First-principles data

Compound; System; Functional; Remark; Result
Si–C cleavage reaction Si(OH)F₂–CH₃ + F⁻ + NH₄⁺ in water (cluster model of low-k OSG); 3 additional explicit water molecules, 1 M preassociated etchant, associative pathway; ωB97M-V/C-PCM//B3LYP-D4; "this method missed its lab check; the change with temperature is unreliable"; log10(k_Eyring/s⁻¹) per bond at 80 °C with 1 mol/L pre-associated etchant -10.9
the aqueous cleavage of the Ge-Si bond of Ge(OH)F2-SiH3 (a cluster model of SiGe) by HF2⁻; 3 further explicit waters, etchant at 1 mol/L, associative path; ωB97M-V/C-PCM//B3LYP-D4; "this method missed its lab check; the change with temperature is unreliable; ωB97M-V's barriers for Ge and SiGe are far above those from measured etch rates"; per-bond log10 TST rate (rate in s⁻¹) for 1 M etchant at T = 80 °C -9.7
aqueous cleavage of the Si-O bond of Si(OH)3-OB(OH)3⁻ (a cluster model of borosilicate glass) by HF with HCl; 3 additional explicit water molecules, 1 M preassociated etchant, associative pathway; LC-ωPBE-D3(BJ)/SMD//B3LYP-D4; "this method missed its lab check; the change with temperature is unreliable"; log10(k_Eyring/s⁻¹) per bond at 80 °C with 1 mol/L pre-associated etchant 6.0
HF attack on the germanium model cluster GeH₂(GeH₃)-GeH₃ with Ge–Ge bond rupture in aqueous solution; 2 more waters included explicitly, 1 mol dm⁻³ etchant, proceeds directly with no adduct; ωB97M-V/C-PCM//B3LYP-D4; "this method missed its lab check; the change with temperature is unreliable; ωB97M-V's barriers for Ge and SiGe are far above those from measured etch rates"; per-bond log10 TST rate (rate in s⁻¹) for 1 M etchant at T = 80 °C -18.0